Simulation summary

We ran GGA-PBE on In₂NAs (Pmn2₁) (under biaxial strain of +2.4% in the (001) plane) and found that its longest distance from In to its first shell of neighbours is 2.315 Å and its strain normal to the (001) plane is -1.930 %. When Sc5InN6 (C2/m) (-0.5% biaxial strain in the (001) plane) is calculated with GGA-PBE, the longest distance from In to its first shell of neighbours is 2.356 Å and the strain normal to the (001) plane is 0.336 %. When In₂Ga₃P₂As₃ (Cm) (under biaxial strain of +1.5% in the (010) plane) is calculated with GGA-PBEsol, the longest distance from In to its first shell of neighbours is 2.651 Å and the strain normal to the (010) plane is -0.865 %. When Y₂ScInN₄ (C2/m) (+2.4% strain applied along the [001] axis) is calculated with GGA-PBEsol, the longest distance from In to its first shell of neighbours is 2.470 Å and the mean transverse strain is -0.547 %. We ran GGA-PBEsol on InScN2 (Pna21) (+2.4% uniaxial strain along [100]) and found that its longest distance from In to its first shell of neighbours is 2.181 Å and its mean transverse strain is -1.004 %. We ran GGA-PBE on thortveitite-type In₂Ge₂O₇ (C2/m) (+0.8% strain applied along the [100] axis) and found that its longest distance from In to its first shell of neighbours is 2.267 Å and its mean transverse strain is -0.290 %. When KInOSe (Pmm2) (-1.2% strain applied along the [100] axis) is calculated with GGA-PBEsol, the longest distance from In to its first shell of neighbours is 2.118 Å and the mean transverse strain is 0.256 %. When In₃GaPAs₃ (Pm) (under biaxial strain of -2.4% in the (100) plane) is calculated with GGA-PBEsol, the longest distance from In to its first shell of neighbours is 2.620 Å and the strain normal to the (100) plane is 2.512 %. When NaInI₂O₆ (Pc) (under biaxial strain of -0.75% in the (001) plane) is calculated with GGA-PBEsol, the longest distance from In to its first shell of neighbours is 2.179 Å and the strain normal to the (001) plane is 0.494 %. When Al₅InGa₂Sb₂As₆ (Pm) (+1% strain applied along the [010] axis) is calculated with GGA-PBEsol, the longest distance from In to its first shell of neighbours is 2.780 Å and the mean transverse strain is -0.259 %. We ran GGA-PBEsol on In3AsSb2 (Imm2) (+2.25% biaxial strain in the (001) plane) and found that its longest distance from In to its first shell of neighbours is 2.847 Å and its strain normal to the (001) plane is -2.606 %. We ran r2SCAN meta-GGA on Rh2O3(II)-type In₂O₃ (under biaxial strain of +0.5% in the (001) plane) and found that its longest distance from In to its first shell of neighbours is 2.314 Å and its strain normal to the (001) plane is -0.441 %. We ran GGA-PBEsol on InGaTe₂ (I222) and found that its longest distance from In to its first shell of neighbours is 3.461 Å. We ran r2SCAN meta-GGA on Mg₁₀TlIn (C2) (under biaxial strain of -2.4% in the (001) plane) and found that its longest distance from In to its first shell of neighbours is 3.228 Å and its strain normal to the (001) plane is 2.308 %. We ran GGA-PBEsol on In3GaP4 (Pmm2) (-1.5% biaxial strain in the (001) plane) and found that its longest distance from In to its first shell of neighbours is 2.539 Å and its strain normal to the (001) plane is 1.569 %. When In4Sn (C2/m) (+1.5% biaxial strain in the (001) plane) is calculated with GGA-PBE (remark: doubtful), the longest distance from In to its first shell of neighbours is 3.641 Å. We ran GGA-PBEsol on Au2Ag3In3 (Pmm2) (-4.5% uniaxial strain along [100]) and found that its longest distance from In to its first shell of neighbours is 3.168 Å and its mean transverse strain is 2.142 %. We ran GGA-PBEsol on InNbO4 (Cmmm) (+2.4% biaxial strain in the (010) plane) and found that its longest distance from In to its first shell of neighbours is 2.197 Å and its strain normal to the (010) plane is -1.362 %. We ran GGA-PBEsol on In₅Te₃S₂ (I4/mmm) (remark: doubtful: the result may have an error that comes from the set-up or the analysis) and found that its longest distance from In to its first shell of neighbours is 2.992 Å. We ran GGA-PBE on Ag₅InSn₂ (Pmm2) and found that its longest distance from In to its first shell of neighbours is 3.282 Å. We ran r2SCAN meta-GGA on In₃GaTe₂Se₂ (C2) (-1.6% strain applied along the [001] axis) and found that its longest distance from In to its first shell of neighbours is 4.615 Å and its mean transverse strain is 0.648 %. When Sc2In3AlN6 (Amm2) is calculated with GGA-PBEsol, the longest distance from In to its first shell of neighbours is 2.461 Å. When InAg₇O₄ (C2/m) (at 10 GPa) is calculated with GGA-PBE, the longest distance from In to its first shell of neighbours is 2.239 Å and the change in volume is -16.09 %. When InGaAlN₃ (Cmc2₁) (under biaxial strain of +1.5% in the (010) plane) is calculated with GGA-PBEsol, the longest distance from In to its first shell of neighbours is 2.174 Å and the strain normal to the (010) plane is -1.067 %. When InSn (Cmme) is calculated with GGA-PBE, the longest distance from In to its first shell of neighbours is 3.534 Å. When In₃Ga (Cmmm) (under biaxial strain of -3% in the (100) plane) is calculated with r2SCAN meta-GGA (remark: doubtful), the longest distance from In to its first shell of neighbours is 3.300 Å. We ran r2SCAN meta-GGA on Ag3CuIn4 (Pmm2) and found that its longest distance from In to its first shell of neighbours is 3.412 Å. When In₄GaP₅ (Imm2) (+3% strain applied along the [001] axis) is calculated with GGA-PBEsol, the longest distance from In to its first shell of neighbours is 2.564 Å and the mean transverse strain is -1.006 %. We ran GGA-PBEsol on In₈SeS₄Te₃ (Cmm2) (+1.5% strain applied along the [001] axis) and found that its longest distance from In to its first shell of neighbours is 4.269 Å and its mean transverse strain is -0.257 %. We ran r2SCAN meta-GGA on ScCu₂InO₄ (C2/m) (under biaxial strain of +3% in the (010) plane) and found that its longest distance from In to its first shell of neighbours is 2.264 Å and its strain normal to the (010) plane is -2.385 %. When InGa₃PAs₃ (Pmm2) is calculated with GGA-PBE, the longest distance from In to its first shell of neighbours is 2.648 Å. We ran GGA-PBEsol on In₆Te₇ (P2₁/m) (at 6 GPa) and found that its longest distance from In to its first shell of neighbours is 3.716 Å and its change in volume is -11.83 %.